First-principles data

C13H21NO4S [C2, monoclinic] | HSE06 | theoretical band gap 6.54 eV
Sc2Ni4ZnGa3 [P-4m2, tetragonal] | r2SCAN | ħω_p 4.37 eV | root-mean-square Fermi velocity 4.87 ×10⁵ m/s | electrical resistivity times electron MFP 12.9 ×10⁻¹⁶ Ω m² | smallest intraband plasma frequency 3.11 eV | plasma frequency along the direction where it is highest 4.88 eV | resistivity scaling figure of merit ρλ for the best axis 10.4 ×10⁻¹⁶ Ω m²
Ba2FeNbO6 [P6_3/mmc, hexagonal] | HSE06 | theoretical band gap 2.76 eV
In8IrO8 [Fm-3m, cubic], 193Ir Mössbauer spectrum | r2SCAN | δ(Ir) relative to metallic Ir -0.58 mm/s | nuclear quadrupole splitting of Ir 0.00 mm/s
SrLa2Ag6 [P6/mmm, hexagonal] | r2SCAN | La 5d orbital occupancy per atom 2.3 | La 5d-band center vs. E_F (occupied states) -2.03 eV | La 4f orbital occupancy per atom 0.1 | La 4f-band center vs. E_F (occupied states) -1.87 eV | Ag 4d orbital occupancy per atom 9.8 | Ag 4d-band center vs. E_F (occupied states) -5.04 eV
AgNiSe2 [R-3m] | r2SCAN | bulk modulus B_0 82 GPa
Fe2Ru4GaAl [P4/mmm, tetragonal] | r2SCAN | Ga 4p orbital occupancy per atom 2.3 | Ga 4p-band center vs. E_F (occupied states) -3.80 eV | Al 3p orbital occupancy per atom 2.2 | Al 3p-band center vs. E_F (occupied states) -3.69 eV
Nb4Ru5Ir [P-1, triclinic] | r2SCAN | reflectance at 450 nm 62 % | reflectance at 550 nm 61 % | reflectance at 633 nm 62 % | reflectance at 650 nm 62 %
SrZnSn [P6_3/mmc, hexagonal] | r2SCAN | ΔE_f -0.62 eV/atom
SrCu4Al6 [P-6m2, hexagonal] | r2SCAN | ΔE_f -0.29 eV/atom
Y3Co2Si7 [Cmmm] | r2SCAN | theoretical band gap 0.00 eV
KEuI3 [Cmcm] | r2SCAN+rVV10 | m_h* along a 22 m₀ | hole effective mass along [001] 26 m₀
YCo3 [R-3m, rhombohedral] | r2SCAN | first-neighbor distance r(Co–Co) 2.35 Å | shortest Y–Co distance 2.91 Å
AuAs [P42/mmc] | HSE06 | theoretical fundamental gap including spin–orbit effects 0.00 eV
Y3NS2 [Immm] | r2SCAN | magnitude of C_Q(S) 2.17 MHz | frequency of the uppermost S NQR line 1.10 MHz
K2ThMo3O12 [C2/c, monoclinic] | r2SCAN | Mo 4d orbital occupancy per atom 3.4 | barycentre of the filled part of the Mo 4d band referenced to the valence band edge E_v -3.49 eV | O 2p orbital occupancy per atom 4.7 | barycentre of the filled part of the O 2p band referenced to the valence band edge E_v -1.83 eV